Calculated properties

missing O atom near the interface of amorphous HfO2 with amorphous InGaZn4O7, 2.7 Å into the amorphous InGaZn4O7 from interface 1, total charge +1, reaction: H in the O vacancy → the vacancy + H on a nearby anion by HISS (remark: one path at one site in one model; not checked against measurements) -> reverse activation energy 1.14 eV